Crystal	Symmetry	Theory	Remark	Mixing energy relative to YInSe2 and YInS2 in the R3m structure [meV per atom]
Y3In3Se5S	Cm, no. 8	DFT-LDA	doubtful: it includes the strain energy of another functional's geometry	0.194